{"compound": "amorphous SiO2 surface with an OH density of 4.1 nm⁻²", "system": "reaction MoOF4 → MoOF3* + F* at a full inhibitor layer of bis(dimethylamino)dimethylsilane (bound by SiMe2(NMe2)2 + H* → SiC4H12N* + C2H7N; 2.1 per nm²), lateral cell area: 1.45 nm²", "method": "r2SCAN+rVV10", "remark": "not checked against measurements; from a constrained structure, not a true saddle; one patch of a glass that a learned potential made; the slab has a lower form", "transition-state energy relative to the separated reactants [eV]": 0.60, "ΔE‡ (from the adsorbed state) [eV]": 1.70, "change in transition-state energy due to the inhibitor (inhibited − uninhibited, most favorable site on each) [eV]": 0.84}
{"compound": "bare Ru(0001) slab", "system": "reaction HfCp2Cl2 → Hf(C5H5)2Cl* + Cl* (HfCp2Cl2 = dichlorobis(cyclopentadienyl)hafnium) at a full inhibitor layer of (dimethylamino)trimethylsilane (bound by SiMe3(NMe2) → SiC5H14N* + ½ H2; 1.9 per nm²), less one molecule per cell,, lateral cell area: 1.57 nm²", "method": "r2SCAN+rVV10", "remark": "not checked against measurements; from a constrained structure, not a true saddle", "transition-state energy relative to the separated reactants [eV]": -1.32, "ΔE‡ (from the adsorbed state) [eV]": 0.54, "change in transition-state energy due to the inhibitor (inhibited − uninhibited, most favorable site on each) [eV]": 0.93}